Computed values

Q: What does RPBE give for the AgCoSbTe3(001) surface in P21 (slab: large)?
A: The adsorption energy of atomic hydrogen at the GGA-RPBE level is 0.19 eV, the adsorption energy of atomic chlorine at the GGA-RPBE level is -0.13 eV and the RPBE adsorption energy of H relative to that of Cl is 0.32 eV.

Q: What does RPBE give for the Ir3Pd13Sb16(102) surface in P2/m?
A: The adsorption energy of atomic hydrogen at the GGA-RPBE level is 0.23 eV, the adsorption energy of atomic sulfur at the GGA-RPBE level is 0.01 eV and the RPBE adsorption energy of H relative to that of S is 0.22 eV.

Task: estimate the RPBE result for the Al16MnVW6Zn8(001) surface in Pm.
Answer: adsorption energy of atomic hydrogen at the GGA-RPBE level -0.40 eV

Q: What does RPBE give for ScTi8N9 in I4/mmm (slab: large)?
A: The adsorption energy of atomic hydrogen at the GGA-RPBE level is 0.41 eV.

Task: estimate the RPBE result for the trirutile O6Ta2V(110) surface.
Answer: adsorption energy of atomic hydrogen at the GGA-RPBE level 0.24 eV

Task: estimate the RPBE result for the LaLiSi(001) surface in P4/nmm (slab: large).
Answer: adsorption energy of atomic hydrogen at the GGA-RPBE level 0.09 eV, adsorption energy of CO calculated with the RPBE functional -0.73 eV and RPBE-calculated ΔE_ads(H) − ΔE_ads(CO) 0.82 eV

Q: What does RPBE give for the CoGe2Th(105) surface in Immm?
A: The adsorption energy of atomic hydrogen at the GGA-RPBE level is -0.15 eV.

Task: estimate the RPBE result for the (001) surface of NaRhBi in I4/mmm (remark: relaxed again to a volume 10% larger than its try's).
Answer: adsorption energy of atomic hydrogen at the GGA-RPBE level 0.47 eV

Task: estimate the RPBE result for the Ni15O16(10-14) surface in R-3m.
Answer: adsorption energy of atomic hydrogen at the GGA-RPBE level -0.68 eV

Task: estimate the RPBE result for the N40Ti33(001) surface in P4/m (slab: large).
Answer: adsorption energy of atomic hydrogen at the GGA-RPBE level -0.65 eV

Task: estimate the RPBE result for the Au5Cu2Pt(112) surface in P4/mmm (slab: large).
Answer: adsorption energy of atomic hydrogen at the GGA-RPBE level -0.28 eV, adsorption energy of atomic sulfur at the GGA-RPBE level -0.71 eV and RPBE adsorption energy of H relative to that of S 0.44 eV

Q: What does RPBE give for the CuAl2-type iron distannide(110) surface (slab: large)?
A: The adsorption energy of atomic hydrogen at the GGA-RPBE level is -0.32 eV, the adsorption energy of CO calculated with the RPBE functional is -1.18 eV and the RPBE-calculated ΔE_ads(H) − ΔE_ads(CO) is 0.86 eV.

Task: estimate the RPBE result for the GeMn6(001) surface in C2/m (remark: relaxed again to an a axis 9% shorter than its try's).
Answer: adsorption energy of atomic hydrogen at the GGA-RPBE level -0.39 eV, adsorption energy of atomic nitrogen at the GGA-RPBE level -1.16 eV and RPBE adsorption energy of H relative to that of N 0.77 eV

Q: What does RPBE give for the NiAs-type titanium monoantimonide(10-10) surface in P63/mmc?
A: The adsorption energy of atomic hydrogen at the GGA-RPBE level is -0.59 eV, the adsorption energy of NH2 calculated with the RPBE functional is -1.32 eV and the RPBE-calculated ΔE_ads(H) − ΔE_ads(NH2) is 0.73 eV.

Q: What does RPBE give for the Ru5Ta4(001) surface in I4/mmm (slab: large)?
A: The adsorption energy of atomic hydrogen at the GGA-RPBE level is -0.44 eV.

Q: What does RPBE give for the Mn11Pd21(111) surface in P4/mmm?
A: The adsorption energy of atomic hydrogen at the GGA-RPBE level is -0.36 eV, the adsorption energy of CO calculated with the RPBE functional is -1.17 eV and the RPBE-calculated ΔE_ads(H) − ΔE_ads(CO) is 0.81 eV.

Task: estimate the RPBE result for the As7Mg6Ni16(111) surface in Fm-3m.
Answer: adsorption energy of atomic hydrogen at the GGA-RPBE level -0.52 eV, adsorption energy of CH3 calculated with the RPBE functional 0.53 eV and RPBE-calculated ΔE_ads(H) − ΔE_ads(CH3) -1.05 eV

Task: estimate the RPBE result for the (211) surface of W2CoB2 in Immm.
Answer: adsorption energy of atomic hydrogen at the GGA-RPBE level -0.61 eV, adsorption energy of atomic nitrogen at the GGA-RPBE level -1.01 eV and RPBE adsorption energy of H relative to that of N 0.40 eV

Task: estimate the RPBE result for Ru2Si2Th in Fddd (slab: large).
Answer: adsorption energy of atomic hydrogen at the GGA-RPBE level -0.53 eV

Task: estimate the RPBE result for the (0001) surface of Rh3SbTe2 in P63/mmc.
Answer: adsorption energy of atomic hydrogen at the GGA-RPBE level 0.03 eV

Task: estimate the RPBE result for the CoMnSb2(10-10) surface in P-3m1 (slab: large).
Answer: adsorption energy of atomic hydrogen at the GGA-RPBE level -0.38 eV, adsorption energy of atomic sulfur at the GGA-RPBE level -0.87 eV and RPBE adsorption energy of H relative to that of S 0.50 eV

Q: What does RPBE give for the MgPt2Ti(112) surface in I4/mmm?
A: The adsorption energy of atomic hydrogen at the GGA-RPBE level is -0.25 eV.

Task: estimate the RPBE result for the (0001) surface of Zr2CSb2 in P-3m1 (slab: large).
Answer: adsorption energy of atomic hydrogen at the GGA-RPBE level 0.93 eV

Q: What does RPBE give for Ti2GaAl4Ge in C2/m (slab: large)?
A: The adsorption energy of atomic hydrogen at the GGA-RPBE level is -0.23 eV, the adsorption energy of atomic nitrogen at the GGA-RPBE level is -1.03 eV and the RPBE adsorption energy of H relative to that of N is 0.80 eV.

Task: estimate the RPBE result for the As4Mo4Nb(110) surface in I4/m (slab: large).
Answer: adsorption energy of atomic hydrogen at the GGA-RPBE level 0.02 eV, adsorption energy of atomic sulfur at the GGA-RPBE level -0.68 eV and RPBE adsorption energy of H relative to that of S 0.70 eV

Task: estimate the RPBE result for the spinel LiO4Ti2(100) surface in Fd-3m (slab: large).
Answer: adsorption energy of atomic hydrogen at the GGA-RPBE level 0.07 eV

Q: What does RPBE give for the As3BiGa4(110) surface in P-43m (remark: relaxed again to a volume 9% larger than its try's)?
A: The adsorption energy of atomic hydrogen at the GGA-RPBE level is 0.55 eV.

Task: estimate the RPBE result for the CuGeSbTe(0001) surface in P3m1 (remark: relaxed again to a volume 9% larger than its try's).
Answer: adsorption energy of atomic hydrogen at the GGA-RPBE level 0.35 eV, adsorption energy of CO calculated with the RPBE functional -0.64 eV and RPBE-calculated ΔE_ads(H) − ΔE_ads(CO) 0.99 eV

Task: estimate the RPBE result for the Ga3LaNi(010) surface in Cmmm.
Answer: adsorption energy of atomic hydrogen at the GGA-RPBE level -0.14 eV, adsorption energy of OH calculated with the RPBE functional -0.38 eV and RPBE-calculated ΔE_ads(H) − ΔE_ads(OH) 0.24 eV

Task: estimate the RPBE result for the B2 CoFe(110) surface in Pm-3m (slab: large).
Answer: adsorption energy of atomic hydrogen at the GGA-RPBE level -0.46 eV, adsorption energy of atomic nitrogen at the GGA-RPBE level -0.37 eV and RPBE adsorption energy of H relative to that of N -0.09 eV

Q: What does RPBE give for the CoGe2Rh(100) surface in C2/m?
A: The adsorption energy of atomic hydrogen at the GGA-RPBE level is -0.46 eV, the adsorption energy of atomic sulfur at the GGA-RPBE level is -0.84 eV and the RPBE adsorption energy of H relative to that of S is 0.39 eV.

Task: estimate the RPBE result for the (001) surface of ZrSiAs in P4/nmm (slab: large).
Answer: adsorption energy of atomic hydrogen at the GGA-RPBE level -0.21 eV, adsorption energy of OH calculated with the RPBE functional 0.34 eV and RPBE-calculated ΔE_ads(H) − ΔE_ads(OH) -0.55 eV